Simulation summary

When orthorhombic LuGe2 [Cmcm] is calculated with r²SCAN+SOC + Boltzmann transport (remark: the same calculation in r2SCAN missed its lab check), the a-axis phonon-limited resistivity at 295 K is 22.6 micro-ohm cm, the ρb(295 K), phonon-limited is 47.1 micro-ohm cm, the ρph along the c axis at 295 K is 16.7 micro-ohm cm and the average electrical resistivity over crystal directions at 295 K, phonon scattering only is 23.9 micro-ohm cm.

We ran PBEsol + Boltzmann transport with electron-phonon scattering on L12 Ni3Si (remark: the same calculation in r2SCAN missed its lab check) and found that its electron-phonon resistivity ρe-ph at T = 295 K is 34.7 micro-ohm cm and its phonon-limited electron mean free path at 295 K, calculated as ρλ divided by the phonon-limited resistivity is 7.56 nm.

We ran RPBE + Boltzmann transport with electron-phonon scattering on orthorhombic LiIr3 [Imm2] (axes a < c < b) (remark: the same calculation in r2SCAN missed its lab check) and found that its a-axis phonon-limited resistivity at 295 K is 10.5 micro-ohm cm, its ρb(295 K), phonon-limited is 26.5 micro-ohm cm, its ρph along the c axis at 295 K is 19.2 micro-ohm cm, its phonon-limited electrical resistivity at 295 K from the direction-averaged conductivity is 16.2 micro-ohm cm and its phonon-limited electron mean free path at 295 K, calculated as ρλ divided by the phonon-limited resistivity is 4.73 nm.

When cubic CuBe2 [Fd-3m] is calculated with r²SCAN + Boltzmann transport (remark: this method missed its lab check), the electron-phonon resistivity ρe-ph at T = 295 K is 4.70 micro-ohm cm, the electron-phonon resistivity ρe-ph at T = 373 K is 6.62 micro-ohm cm and the electron-phonon resistivity ρe-ph at T = 673 K is 13.7 micro-ohm cm.

We ran PBEsol + Boltzmann transport on PtCd [P4/mmm] (remark: the same calculation in r2SCAN missed its lab check) and found that its a-axis phonon-limited resistivity at 295 K is 4.28 micro-ohm cm, its ρph along the c axis at 295 K is 2.52 micro-ohm cm and its average electrical resistivity over crystal directions at 295 K, phonon scattering only is 3.48 micro-ohm cm.

We ran r²SCAN + Boltzmann transport on hexagonal CaPd5 [P6/mmm] (remark: this method missed its lab check) and found that its a-axis phonon-limited resistivity at 295 K is 21.8 micro-ohm cm, its ρph along the c axis at 295 K is 16.2 micro-ohm cm and its average electrical resistivity over crystal directions at 295 K, phonon scattering only is 19.6 micro-ohm cm.

We ran PBEsol + Boltzmann transport on B19 MoRh [Pmma] (remark: the same calculation in r2SCAN missed its lab check; the lattice has imaginary phonons at 295 K in one or more functionals) and found that its a-axis phonon-limited resistivity at 295 K is 11.4 micro-ohm cm, its ρb(295 K), phonon-limited is 9.56 micro-ohm cm, its ρph along the c axis at 295 K is 11.2 micro-ohm cm and its average electrical resistivity over crystal directions at 295 K, phonon scattering only is 10.6 micro-ohm cm.

We ran PBEsol + Boltzmann transport with electron-phonon scattering on hexagonal LaCu2 [P6/mmm] (remark: the same calculation in r2SCAN missed its lab check) and found that its a-axis phonon-limited resistivity at 295 K is 15.0 micro-ohm cm, its ρph along the c axis at 295 K is 26.1 micro-ohm cm, its phonon-limited electrical resistivity at 295 K from the direction-averaged conductivity is 17.5 micro-ohm cm and its phonon-limited electron mean free path at 295 K, calculated as ρλ divided by the phonon-limited resistivity is 6.25 nm.

We ran PBEsol + Boltzmann transport with electron-phonon scattering on potarite (PdHg) [P4/mmm] (remark: the same calculation in r2SCAN missed its lab check) and found that its a-axis phonon-limited resistivity at 295 K is 4.67 micro-ohm cm, its ρph along the c axis at 295 K is 2.51 micro-ohm cm, its phonon-limited electrical resistivity at 295 K from the direction-averaged conductivity is 3.63 micro-ohm cm and its phonon-limited electron mean free path at 295 K, calculated as ρλ divided by the phonon-limited resistivity is 33.0 nm.

We ran r²SCAN+SOC + Boltzmann transport on cubic LiPd2Sn [Fm-3m] (remark: the same calculation in r2SCAN missed its lab check; the phonons aren't converged; the lattice has imaginary phonons at 295 K in one or more functionals) and found that its electron-phonon resistivity ρe-ph at T = 295 K is 9.29 micro-ohm cm, its electron-phonon resistivity ρe-ph at T = 373 K is 11.9 micro-ohm cm and its electron-phonon resistivity ρe-ph at T = 673 K is 21.5 micro-ohm cm.

When rock-salt TiN is calculated with r²SCAN + Boltzmann transport (remark: this method missed its lab check; the mean free path is too short for Boltzmann transport to be reliable), the electron-phonon resistivity ρe-ph at T = 295 K is 16.4 micro-ohm cm, the electron-phonon resistivity ρe-ph at T = 373 K is 22.2 micro-ohm cm and the electron-phonon resistivity ρe-ph at T = 673 K is 42.7 micro-ohm cm.

We ran PBEsol + Boltzmann transport with electron-phonon scattering on half-Heusler MgCuSn (remark: the same calculation in r2SCAN missed its lab check) and found that its electron-phonon resistivity ρe-ph at T = 295 K is 5.44 micro-ohm cm and its phonon-limited electron mean free path at 295 K, calculated as ρλ divided by the phonon-limited resistivity is 19.5 nm.